- OsAl (space group Pm-3m), dissolved Be, rich limits set by the pure elements or spontaneous vacancies, ignoring other compounds: PBEsol on r²SCAN geometries (remark: the same calculation in r2SCAN missed its lab check; this route is in doubt) equilibrium activation energy Q for diffusion via Os vacancies in the Os-rich limit, measured from its lowest-energy site 4.36 eV, activation energy for Al-vacancy-mediated diffusion at equilibrium under Os-rich conditions, referenced to the most stable site 5.91 eV, activation energy for Os-vacancy-mediated diffusion at equilibrium under Al-rich conditions, referenced to the most stable site 3.32 eV, equilibrium activation energy Q for diffusion via Al vacancies in the Al-rich limit, measured from its lowest-energy site 7.70 eV